Calculated properties

With r2SCAN, we obtain for Zr₂Au₂N(0001) in R3̄m, No. 166 a work function Φ of 3.7 eV.

With r²SCAN+rVV10, we obtain for AgBiS₂ in Fd3̄m, No. 227 a mass density of 7.20 g/cm^3, a formation energy with respect to competing phases of 5 meV per atom and an atomisation energy per atom of 3.28 eV/atom. In experiments on AgBiS2 (room-temperature phase, hexagonal, P-3m1), the density is 6.94 g/cm³ (298 K, X-ray).

With r2SCAN, we obtain for Tb₃Ir₂Ge₃ in Cmcm, No. 63 a mass density of 11.09 g/cm^3, a formation energy with respect to competing phases of 3 meV per atom and a DOS(E_F) of 0.39 per eV per atom.

Calculations on T2-MgAl₂C₂(112̄0) (against: water) with band alignment (HSE06, as a correction to r²SCAN+rVV10) yield a HER driving force of conduction-band electrons at pH 7 from HSE06 of 1.62 eV, a HSE06 driving force for water oxidation at pH 7 of -0.33 eV and a HSE06 minimum band-edge margin for overall water splitting at neutral pH of -0.33 eV.

Calculations on Zr₃₃Pd₂Au₁₀C₃₀ in P3, No. 143 with r2SCAN yield a magnetic moment per atom of 0.0 Bohr magnetons per atom.

With r²SCAN+rVV10, we obtain for Li₄RhH₅ in I4/m, No. 87 a formation energy with respect to competing phases of 24 meV per atom and a DOS(E_F) of 0.14 per eV per atom.

Calculations on Na6Mg2Al2HfSnO12 in C2 with r2SCAN yield a magnetic moment per atom of 0.0 Bohr magnetons per atom.

With HSE06, we obtain for Cu6Hg3Sb4S12 in R3 a calculated lowest direct bandgap of 1.18 eV, a bandgap calculated with spin–orbit coupling (SOC) of 1.16 eV, a mass density of 5.58 g/cm^3 and a formation energy with respect to competing phases of -10 meV per atom. When Cu6Hg3Sb4S12 (R3) is measured, the density is 5.88 g/cm³ (gruzdevite, calculated from X-ray cell).